Calculated properties

[SOGGA] (100)-oriented orthorhombic Al4Np surface (space group Imma, no. 74), 4.4 Å film (remark: not the ground state): largest on-site spin moment = 3.961 μ_B
[HSE] Ga2AsBi (space group I-42d), (110) surface, 10.6 Å film: conduction band minimum below the vacuum level = 3.75 eV
[GGA-PBEsol] tetragonal Mo3Nb2Ti (space group P4/mmm, no. 123), Hf_Nb center, 1 in 8: density of states N(E) averaged over approximately EF ± 0.4 eV = 1.070 states/eV per atom
[GGA-PBEsol] (101)-oriented tetragonal YMg5 surface (space group P4/mmm, no. 123), 16.7 Å film: work function φ = 3.62 eV
[AM05] monoclinic V2HfO6 (space group C2/m, no. 12): magnetization M = 0.22 Bohr magnetons per atom
[GGA-PBEsol] Pb2Sn2Se3Te (space group Pmmm): theoretical E_gap (HOMO-LUMO) = 0.000 eV
[r²SCAN] rhombohedral AlAg2KF6 (space group R-3, no. 148), Pb_Al center, 1 in 4 (remark: doubtful): substitution energy E_sub = 7.46 eV
[GGA-PBEsol] monoclinic Ti3Cu2O8 (space group C2/m, no. 12), neutral Li_i center, 26-atom cell (remark: not the ground state; doubtful): theoretical largest Eg near the Fermi energy = 0.530 eV
[PBEsol+DMFT] Ti3Pt2Si3 (space group Cmcm): maximum long-time d-shell magnetic moment in the paramagnetic phase = 0.157 μ_B, largest equal-time local magnetic moment of any d shell = 1.638 μ_B
[HSE] thallium(III) oxychloride, S_Cl center in a sheet, 1 in 8: substitution energy E_sub = 2.29 eV
[HSE] Ta4SiSe8 (space group F-43m), Sb substituting for Si, 1 in 4: substitution energy E_sub = -0.06 eV
[GGA-PBEsol] hexagonal Sc2GeTe (space group P6_3/mmc, no. 194), P_Ge center, 1 in 8: density of states N(E) averaged over approximately EF ± 0.4 eV = 0.324 states/eV per atom
[r²SCAN] tetragonal SnCu2MgTe4 (space group P-42m, no. 111), neutral V_Sn center, 32-atom cell: density of states N(E) averaged over approximately EF ± 0.4 eV = 0.519 states/eV per atom
[GGA-PBEsol] triclinic Sn5SiGe6 (space group P1, no. 1), Ga_Sn center (next to 3 Ge and 1 Sn), 1 in 10: substitution energy E_sub = -0.12 eV
[GGA-PBEsol] MgPdF6 (space group R-3), Na substituting for Mg, 1 in 4: net magnetic moment of the simulation cell (spin only) = 1 μ_B, largest on-site spin moment = 0.124 μ_B
[PBEsol+DMFT] triclinic CuRb4Si2O7 (space group P-1, no. 2), neutral V_O center (site 3 of 4), 28-atom cell: maximum long-time d-shell magnetic moment in the paramagnetic phase = 0.843 μ_B, largest equal-time local magnetic moment of any d shell = 0.938 μ_B